hfac (hexafluoroacetylacetonate) H-loss step Rh(hfac)(CO)2* → Rh(CF3C(O)CC(CF3)O)(CO)2* + H* on Rh(111) precovered with 5.7 CO per nm², 1.57 nm² cell, hfac: hexafluoroacetylacetonate by harmonic transition-state theory on RPBE//rev-vdW-DF2 (remark: the barrier may be too high, as the path starts above the reactants' lowest state; may be too fast, as any rise to the separated fragments isn't counted; the reactant is unbound in this method, so this means little) => log10 of the forward rate constant in s⁻¹ at 200 °C 3.6, log10 of the forward rate constant in s⁻¹ at 300 °C 5.4, log10 of the forward rate constant in s⁻¹ at 400 °C 6.6
the reaction HCHO* → CH2* + O* on Ir(111) precovered with 2.9 PF3 per nm², 1.03 nm² cell by harmonic transition-state theory on r²SCAN+rVV10//rev-vdW-DF2 (remark: the same calculation in rev-vdW-DF2 missed its lab check on clean surfaces' barriers) => log10 of the forward rate constant in s⁻¹ at 200 °C 2.4, log10 of the forward rate constant in s⁻¹ at 300 °C 4.3, log10 of the forward rate constant in s⁻¹ at 400 °C 5.7
dissociation of adsorbed H2 into 2 H adatoms on Mo(321) with CH2CHCH2 preadsorbed at 2.7 nm⁻², periodic surface cell of 1.11 square nanometres by harmonic transition-state theory on r²SCAN+rVV10//rev-vdW-DF2 (remark: the same calculation in rev-vdW-DF2 missed its lab check on clean surfaces' barriers) => log10 of the forward rate constant in s⁻¹ at 200 °C 13.0, log10 of the forward rate constant in s⁻¹ at 300 °C 13.1, log10 of the forward rate constant in s⁻¹ at 400 °C 13.0, log10 of the reverse rate constant in s⁻¹ at 300 °C, per site at unit coverages 1.6, log10 of the reactive uptake coefficient at 300 °C, excluding site blocking by the layer -0.1
reaction AlCpI2* → AlI2* + (Cp)* on Al-terminated Ni2Al3(10-11) by harmonic transition-state theory on r²SCAN+rVV10//rev-vdW-DF2 (remark: the same calculation in rev-vdW-DF2 missed its lab check on barriers; an adsorbate's ring lies on the surface, and has nearly left its metal) => log10 of the forward rate constant in s⁻¹ at 200 °C 8.3, log10 of the forward rate constant in s⁻¹ at 300 °C 9.2, log10 of the forward rate constant in s⁻¹ at 400 °C 9.8
the reaction CH3CNCH3* → CH3NCCH2* + H* on Al/Cu-terminated η2-CuAl(001) (axes b < c < a) by harmonic transition-state theory on optB88-vdW//rev-vdW-DF2 (remark: the same calculation in rev-vdW-DF2 missed its lab check on barriers) => log10 of the forward rate constant in s⁻¹ at 200 °C 2.4, log10 of the forward rate constant in s⁻¹ at 300 °C 4.1, log10 of the forward rate constant in s⁻¹ at 400 °C 5.3, log10 of the reverse rate constant in s⁻¹ at 300 °C, per site at unit coverages 4.3
Pt(CH2CHCH2)(CH2CHCH) dissociation into Pt(CH2CHCH2) and CH2CHCH on the Si-terminated (011) surface of PtSi (lattice axes b < a < c) by harmonic transition-state theory on r²SCAN+rVV10//rev-vdW-DF2 (remark: the same calculation in rev-vdW-DF2 missed its lab check on barriers; the barrier may be far too high, as the path may not begin at the reactant's lowest pose) => log10 of the forward rate constant in s⁻¹ at 200 °C 8.3, log10 of the forward rate constant in s⁻¹ at 300 °C 9.1, log10 of the forward rate constant in s⁻¹ at 400 °C 9.7, log10 of the reverse rate constant in s⁻¹ at 300 °C, per site at unit coverages 5.5
surface reaction CH3OH_ads → CH3O_ads + H_ads on Ru(0001) with 5.9 × 10¹⁴ cm⁻² of preadsorbed CH3, periodic surface cell of 1.02 square nanometres by harmonic transition-state theory on rev-vdW-DF2 (remark: this method missed its lab check on clean surfaces' barriers) => log10 of the forward rate constant in s⁻¹ at 200 °C 9.4, log10 of the forward rate constant in s⁻¹ at 300 °C 10.1, log10 of the forward rate constant in s⁻¹ at 400 °C 10.5, log10 of the reverse rate constant in s⁻¹ at 300 °C, per site at unit coverages 4.3
reaction AlH(hfac)* → Al(hfac)* + H* on Cu(111), hfac: hexafluoroacetylacetonate by harmonic transition-state theory on r²SCAN+rVV10//rev-vdW-DF2 (remark: the same calculation in rev-vdW-DF2 missed its lab check on barriers) => log10 of the forward rate constant in s⁻¹ at 200 °C 11.8, log10 of the forward rate constant in s⁻¹ at 300 °C 12.1, log10 of the forward rate constant in s⁻¹ at 400 °C 12.3, log10 of the reverse rate constant in s⁻¹ at 300 °C, per site at unit coverages 11.2
loss of one F atom from adsorbed SiFN(CH3)2 to the Co/Si-terminated CoSi2(110) surface, leaving SiN(CH3)2* and F* by harmonic transition-state theory on r²SCAN+rVV10//rev-vdW-DF2 (remark: the same calculation in rev-vdW-DF2 missed its lab check on barriers; the surface itself rearranges) => log10 of the forward rate constant in s⁻¹ at 200 °C 6.8, log10 of the forward rate constant in s⁻¹ at 300 °C 8.2, log10 of the forward rate constant in s⁻¹ at 400 °C 9.2
the reaction C2H5* → CH3CH* + H* on Al/Ru-terminated RuAl(110) by harmonic transition-state theory on optB88-vdW//rev-vdW-DF2 (remark: the same calculation in rev-vdW-DF2 missed its lab check on barriers) => log10 of the forward rate constant in s⁻¹ at 200 °C 11.4, log10 of the forward rate constant in s⁻¹ at 300 °C 11.7, log10 of the forward rate constant in s⁻¹ at 400 °C 11.9, log10 of the reverse rate constant in s⁻¹ at 300 °C, per site at unit coverages 8.5
Si3H8* + F* → SiH3SiH2SiH2* + HF* on the Si-terminated (10-11) surface of hexagonal MoSi2 by harmonic transition-state theory on r²SCAN+rVV10//rev-vdW-DF2 (remark: the same calculation in rev-vdW-DF2 missed its lab check on barriers; the surface itself rearranges) => log10 of the site-normalized forward rate constant in s⁻¹ at unit coverages, 200 °C -3.7, log10 of the site-normalized forward rate constant in s⁻¹ at unit coverages, 300 °C -0.9, log10 of the site-normalized forward rate constant in s⁻¹ at unit coverages, 400 °C 1.0
*Si3H8 + *Br → *SiH3SiH2SiH2 + *HBr over Si-terminated HfSi(210) (cell axes b < c < a) by harmonic transition-state theory on rev-vdW-DF2 (remark: this method missed its lab check on barriers; an adsorbate has partly split; close to its periodic image, so may depend on the cell's size; a much lower path may exist; the path's real top is probably higher; only an estimate, as no saddle converged) => log10 of the site-normalized forward rate constant in s⁻¹ at unit coverages, 200 °C -13.2, log10 of the site-normalized forward rate constant in s⁻¹ at unit coverages, 300 °C -8.3, log10 of the site-normalized forward rate constant in s⁻¹ at unit coverages, 400 °C -4.9, log10 of the reverse rate constant in s⁻¹ at 300 °C, per site at unit coverages 2.2